compound	space group	case	theory	remark	result
Rh2Pt	I4/mmm, tetragonal	(100) face, film thickness 6.8 Å	mBEEF	-	density of states within about 0.2 eV of the Fermi level 1.675 states/eV per atom
PdSn	P63/mmc	(11-20) surface, 6.1 Å film	r²SCAN+SOC	-	density of states within about 0.2 eV of the Fermi level 0.455 states/eV per atom
Y2RhSi2	P4/mbm, tetragonal	(100) face, film thickness 9.7 Å	DFT-PBEsol	-	density of states within about 0.2 eV of the Fermi level 0.742 states/eV per atom
ordered Sr0.5Ca0.5AuGa	P-3m1, trigonal	(11-20) face, film thickness 4.6 Å	hybrid DFT (HSE06)	doubtful	density of states within about 0.2 eV of the Fermi level 0.537 states/eV per atom
Ti3MoIr2	Cmmm, orthorhombic	-	DFT (LDA)	-	density of states within about 0.2 eV of the Fermi level 0.451 states/eV per atom
Ca3Ni2Ga3	C2/m, monoclinic	(010) face, film thickness 6.1 Å	hybrid DFT (HSE06)	-	density of states within about 0.2 eV of the Fermi level 0.393 states/eV per atom
LuVO4 (lutetium vanadate)	-	film with its surfaces parallel to the (001) planes, thickness: approx. 8 Å, indexing: ordered cell, substitution: Se for outermost O	DFT (r2SCAN)	-	density of states within about 0.2 eV of the Fermi level 0.246 states/eV per atom; spin polarisation near the Fermi level 58.43 %; largest spin moment on one atom 0.860 μB
Nb3Ni2	I4/mmm, tetragonal	(110) face, film thickness 4.5 Å	AM05	-	density of states within about 0.2 eV of the Fermi level 1.234 states/eV per atom
TaRu2Fe	Fm-3m	(110) surface, 6.5 Å film	PBEsol+SOC	-	density of states within about 0.2 eV of the Fermi level 0.981 states/eV per atom; largest spin moment on one atom 2.955 μB; largest orbital moment on one atom, in size 0.107 μB
Y2ZnAl	P4/mmm	-	hybrid DFT (HSE06)	-	density of states within about 0.2 eV of the Fermi level 0.430 states/eV per atom; mean Fermi velocity 4.709 10⁵ m/s
TiMoSn	I4/mmm, tetragonal	(110) face, film thickness 6.7 Å	r²SCAN+D3(BJ)	-	density of states within about 0.2 eV of the Fermi level 0.989 states/eV per atom
RuRh2Pt	I4/mmm	(100) surface, 3.8 Å film	DFT (LDA)	-	density of states within about 0.2 eV of the Fermi level 1.900 states/eV per atom
CoNi3	Imm2, orthorhombic	(100) face, film thickness 6.1 Å	DFT-PBEsol	-	density of states within about 0.2 eV of the Fermi level 1.431 states/eV per atom; spin polarisation near the Fermi level -76.55 %; largest spin moment on one atom 1.978 μB
BaMgAu2Ga	I-4m2, tetragonal	(100) face, film thickness 4.4 Å	DFT (r2SCAN)	doubtful	density of states within about 0.2 eV of the Fermi level 0.462 states/eV per atom
Hf2MoPtSi2	Pmn21	(110) surface, 9.7 Å film	DFT-PBEsol	-	density of states within about 0.2 eV of the Fermi level 0.751 states/eV per atom
MgHfSn2	R-3m, rhombohedral	(10-10) face, film thickness 8.6 Å	r²SCAN+SOC	-	density of states within about 0.2 eV of the Fermi level 0.395 states/eV per atom
ScAuCuGa	F-43m, cubic	(110) face, film thickness 8.9 Å	DFT (r2SCAN)	-	density of states within about 0.2 eV of the Fermi level 0.419 states/eV per atom
Rh2AgSn2	-	film with its surfaces parallel to the (100) planes, thickness: approx. 11 Å, indexing: ordered cell, substitution: Ir for outermost Rh	DFT (LDA)	-	density of states within about 0.2 eV of the Fermi level 0.561 states/eV per atom
Rh4Pt5Zn	P4/mmm, tetragonal	(110) face, film thickness 7.7 Å	hybrid DFT (HSE06)	-	density of states within about 0.2 eV of the Fermi level 0.846 states/eV per atom
CaAg2GaS4	I-42m, tetragonal	(100) face, film thickness 6.8 Å	DFT-PBEsol	-	density of states within about 0.2 eV of the Fermi level 0.594 states/eV per atom
MgScHf	P4/nmm, tetragonal	(100) face, film thickness 9.5 Å	WC	-	density of states within about 0.2 eV of the Fermi level 1.235 states/eV per atom
C40 TaSi2	P6422	(11-20) surface, 5.6 Å film	DFT (LDA)	-	density of states within about 0.2 eV of the Fermi level 0.594 states/eV per atom
CoNiCu	P4/nmm	(100) surface, 4.9 Å film	DFT (r2SCAN)	-	density of states within about 0.2 eV of the Fermi level 0.787 states/eV per atom; spin polarisation near the Fermi level -57.74 %; largest spin moment on one atom 2.009 μB
Sr2AgGa	P4/mmm	(110) surface, 13.5 Å film	v2-sregTM	doubtful	density of states within about 0.2 eV of the Fermi level 0.839 states/eV per atom